a-Bi₀.₆₁Pb₀.₃₉Ox; DFT-r2SCAN (remark: a learned potential made the glass); static dielectric constant ε0: 23.6
a-B₀.₅₆La₀.₃₇Si₀.₀₇Ox; r2SCAN+rVV10 (remark: a learned potential made the glass); mass density: 4.147 g/cc; Young's modulus of elasticity: 61.8 GPa; average coordination number of the cations: 4.83; average bond distance: 2.062 Å; formation energy E_f: -3.10 eV/atom
a-P–Te–Se (5 at.% P, 13 at.% Te and 82 at.% Se); DFT-r2SCAN (remark: a learned potential made the glass); static dielectric constant ε0: 12.7
a-Al₀.₄₇Sc₀.₂₉Ta₀.₂₄Ox; DFT-r2SCAN (remark: a learned potential made the glass); energy of formation: -3.238 eV/atom
a-Zr-Ba-O-N (cation ratio Zr:Ba = 85:15, N/(N+O) = 0.2); r2SCAN+rVV10 (remark: a learned potential made the glass); mass density: 5.558 g/cc; Young's modulus of elasticity: 120 GPa; average coordination number of the cations: 6.41; average bond distance: 2.268 Å; formation energy E_f: -3.18 eV/atom
amorphous Zr51Ca28Ti16P5; DFT-r2SCAN (remark: a learned potential made the glass); mass density: 4.199 g/cc; average coordination number Z: 11.9; average bond distance: 3.310 Å; formation energy E_f: 0.0649 eV/atom
a-Si₀.₃B₀.₂₅Ca₀.₂₅Al₀.₂Ox; r2SCAN+rVV10 (remark: a learned potential made the glass); mass density: 2.561 g/cc; Young's modulus of elasticity: 67.5 GPa; average coordination number of the cations: 4.36; average bond distance: 1.891 Å; formation energy E_f: -3.04 eV/atom
a-Zn₀.₅₂Ge₀.₂₈W₀.₂Ox; DFT-r2SCAN (remark: a learned potential made the glass); static dielectric constant ε0: 11.1
a-Si-O-N (N/(N+O) = 0.85); DFT-r2SCAN (remark: a learned potential made the glass); static dielectric constant ε0: 8.14
a-Si–Te–Se (39 at.% Si, 33 at.% Te and 28 at.% Se); DFT-r2SCAN (remark: a learned potential made the glass); static dielectric constant ε0: 8.42
amorphous Ge26Se52S22; r2SCAN with HSE06's shift (remark: a learned potential made the glass); n at 1550 nm: 2.291
a-Hf₀.₇₃Si₀.₁₁Ti₀.₁₁Ta₀.₀₅Ox; r2SCAN+rVV10 (remark: a learned potential made the glass); mass density: 8.013 g/cc; Young's modulus of elasticity: 136 GPa; average coordination number of the cations: 5.98; average bond distance: 2.049 Å; formation energy E_f: -3.54 eV/atom